At the harmonic transition-state theory on optB88-vdW//rev-vdW-DF2 level, the reaction MoO2Cl2* + SiI3* → MoO2Cl* + SiClI3* on Mo/Si-terminated tetragonal MoSi2(110) (remark: the same calculation in rev-vdW-DF2 missed its lab check on barriers) shows a base-10 logarithm of the per-site forward rate constant in s⁻¹ at 200 °C and unit coverages of 1.7, a base-10 logarithm of the per-site forward rate constant in s⁻¹ at 300 °C and unit coverages of 3.6, a base-10 logarithm of the per-site forward rate constant in s⁻¹ at 400 °C and unit coverages of 5.0 and a lg(k_rev/s⁻¹) at 300 °C, site-normalised, unit coverages of 7.9.
According to harmonic transition-state theory on RPBE//rev-vdW-DF2, the reaction BHOC(CF3)(CHC(CF3)(O))* → BOC(CF3)(CHC(CF3)(O))* + H* on Ir(100) (remark: the saddle is mainly another motion than the bond's breaking) has a log10 of the rate constant of the forward reaction in s⁻¹ at 200 °C of 10.8, a log10 of the rate constant of the forward reaction in s⁻¹ at 300 °C of 11.1, a log10 of the rate constant of the forward reaction in s⁻¹ at 400 °C of 11.4 and a lg(k_rev/s⁻¹) at 300 °C, site-normalised, unit coverages of 2.8.
According to harmonic transition-state theory on RPBE//rev-vdW-DF2, CH3CH2OH* → CH3CHOH* + H* on Ru(0001) precovered with 4.9 C2H5/nm² (1.02 nm² cell) (remark: the layer has a lower arrangement that the search missed; the barrier may be too high, as the path starts above the reactants' lowest state; the search may have missed a lower arrangement of the layer; the reactant is unbound in this method, so this means little) has a log10 of the rate constant of the forward reaction in s⁻¹ at 200 °C of -1.4, a log10 of the rate constant of the forward reaction in s⁻¹ at 300 °C of 1.1 and a log10 of the rate constant of the forward reaction in s⁻¹ at 400 °C of 2.8.
According to harmonic transition-state theory on optB88-vdW//rev-vdW-DF2, the reaction Al(CH3CH(CH2)CH3)(iPr-amd)* → Al(CH3CH(CH2)CH3)* + iPr-amd* on Al/Cu-terminated η2-CuAl(001) (axes b < c < a) (iPr-amd: N,N'-diisopropylacetamidinate) (remark: the same calculation in rev-vdW-DF2 missed its lab check on barriers) has a log10 of the rate constant of the forward reaction in s⁻¹ at 200 °C of 3.1, a log10 of the rate constant of the forward reaction in s⁻¹ at 300 °C of 5.1, a log10 of the rate constant of the forward reaction in s⁻¹ at 400 °C of 6.4 and a lg(k_rev/s⁻¹) at 300 °C, site-normalised, unit coverages of 5.7.